{"compound": "CuCdZnTe3", "space_group": "C2/m", "system": "(401) surface", "method": "r2SCAN+rVV10", "surface energy γ [J m-2]": 0.3}
{"compound": "LuNaO2", "space_group": "No. 166", "method": "r2SCAN+rVV10", "E_form [eV atom⁻¹]": -3.1}
{"compound": "PtZn2O4", "space_group": "No. 13", "method": "r2SCAN meta-GGA", "cell volume per atom [A^3/atom]": 11}
{"compound": "WTiBi2O8", "space_group": "No. 17", "method": "r2SCAN meta-GGA", "E_form [eV atom⁻¹]": -2.2}
{"compound": "Ta3ScC4", "space_group": "No. 166", "method": "DFT (PBEsol)", "E_form [eV atom⁻¹]": -0.7}
{"compound": "Pt3Ba8P", "space_group": "No. 166", "method": "r2SCAN+rVV10", "cell volume per atom [A^3/atom]": 46}
{"compound": "NiFeSi2", "space_group": "No. 4", "method": "r2SCAN meta-GGA", "bulk elastic modulus [GPa]": 203}
{"compound": "TbMnSi", "space_group": "P4/nmm", "system": "(103) surface", "method": "r2SCAN meta-GGA", "vacuum work function [eV]": 3.5}